First-principles data

At the DFT-PBEsol level, the (11-20) ordered Ga₀.₅Al₀.₅As₀.₅Sb₀.₅ surface (R3m) (film thickness 10.5 Å) shows an ionization potential of 4.84 eV.
At the DFT-PBE level, a neutral gallium self-interstitial (Gaᵢ) in GaAl₅P₂Sb₄ (Cm) (relative to the pure elements, supercell of 36 atoms) (remark: doubtful: it includes the strain energy of another functional's geometry) shows an E_form of 1.61 eV.
At the PBE+D3(BJ) level, NbWSe₄ (C2/m) (remark: doubtful) shows an electronic density of states near the Fermi level (within about 0.4 eV) of 0.458 states/eV per atom.
According to DFT-PBEsol, a slab cut parallel to the (10-10) plane of Sr (thickness ≈ 7 Å, La substituted for the outermost Sr) has a mean NN distance of 3.730 angstrom, a thickness d from the bottommost to the topmost atom of 4.497 angstrom and a shortest interatomic distance between a substituted site and the remainder of the film of 3.730 angstrom.
At the SevenNet-l3i5 (machine-learned potential) level, ordered Zr₀.₄Ti₀.₆N (C2/m) shows an E_f of -1.70 eV per atom.
According to MACE-MPA-0+D3(BJ) (machine-learned potential), BiSbSTe₂ (Cm) has a mean atomic volume of 30.1 A^3/atom.
According to DFT (LDA), Ni2In3 (P-3m1) has an electronic density of states near the Fermi level (within about 0.4 eV) of 0.330 states/eV per atom.
At the PET-OMAD-S (machine-learned potential) level, SnC₃Si₈ (Cm) shows a bulk elastic modulus of 124 GPa.